Simulation summary

Na4Li3Ag2Mg3Te8 (P1) by r2SCAN meta-GGA -> compression modulus 26 GPa
CdBe₃Se₄(340) surface (Pna2₁) by r2SCAN+rVV10 -> E_surf 0.55 J/m²
CsScTe₄ (I4₁/a) by r2SCAN+rVV10 -> magnetization M 0.00 Bohr magnetons per atom
Ti₆TaPd₉ (Pmma) by r2SCAN meta-GGA -> D_calc 9.52 g/cm^3, energy relative to the most stable decomposition products 32 meV atom⁻¹, cohesive energy Ec 5.11 eV/atom, density of states at the Fermi level 0.72 per eV per atom
MnCo₄Al₅(105) surface (P4/mmm) by r2SCAN meta-GGA -> E_surf 2.19 J/m²
Sr₂NdTaO₆(100) surface (P2₁/c) by r2SCAN meta-GGA -> r2SCAN energy change on adsorption of H₂ without dissociation -0.14 eV
SnIrBr5 (P21/c), no spin by r2SCAN meta-GGA -> D_calc 4.85 g/cm^3
Ba₈Ta₁₆PoO₂₄(PO₃)(PO₄)₁₅ (P1) by r2SCAN meta-GGA -> D_calc 5.54 g/cm^3, energy relative to the most stable decomposition products 26 meV atom⁻¹, cohesive energy Ec 6.41 eV/atom